First-principles data

SevenNet-l3i5 (machine-learned potential) gives In2GaAl3N6 (P31m) a modulus of rigidity (Hill average) of 79.73 GPa, a Young's modulus (Voigt–Reuss–Hill average) of 205.3 GPa, an elastic constant C11 of 275.4 GPa, an elastic constant C12 of 119.2 GPa, an elastic constant C13 of 89.75 GPa and an elastic constant C33 of 302.7 GPa. PET-OMat-S (machine-learned potential) predicts that Cu2Ga2SeTe3 (C2) has a modulus of rigidity (Hill average) of 23.60 GPa, a Young's modulus (Voigt–Reuss–Hill average) of 61.16 GPa, a Voigt-Reuss-Hill Poisson ratio ν_VRH of 0.296, a longitudinal wave velocity of the polycrystalline aggregate of 3.795 km/s, a polycrystalline transverse sound velocity of 2.043 km/s and a Debye temperature derived from elastic moduli of 227.1 K.